First-principles data

| formula | system | functional | orientationally averaged κph at T = 500 K from the BTE with HSE06 force constants [W m⁻¹ K⁻¹] | smallest eigenvalue of κ_lat (HSE06, phonon BTE, T = 500 K) [W m⁻¹ K⁻¹] | anisotropy factor κ_lat(max)/κ_lat(min) at T = 500 K from the BTE with the HSE06 hybrid functional | phonon ⟨Γ/ω⟩ at 500 K (HSE06, BTE) [%] | fractional contribution of the wave-like channel to κph at T = 500 K (BTE, HSE06 force constants) [%] |
|---|---|---|---|---|---|---|---|
| wurtzite-derived magnesium germanium nitride | temperature: 500 | Boltzmann equation in the hybrid HSE06 | 35.58 | 34.07 | 1.09 | 0.78 | 1.14 |